First-principles data

According to r2SCAN ΔSCF on r2SCAN+rVV10 geometries, a surface Ru atom (bonded to 9 Ru, and to S of the adsorbate; level with the adsorbate-free surface's top heavy atom) beside reacted thiophene (rearranged) on bare Ru(0001) (coverage 0.99 per nm²) (remark: its lab check passed, but had no case like this; other products may be lower) has a Ru 3d5/2 core-level binding energy relative to E_F (calibrated against one experimental peak) of 279.76 eV, a ΔBE(Ru 3d5/2) vs. the substrate peak of -0.23 eV, an initial-state Ru 3d5/2 chemical shift referenced to the substrate signal of -0.23 eV and a final-state component of the Ru 3d5/2 CLS (referenced to the substrate line) of 0.00 eV.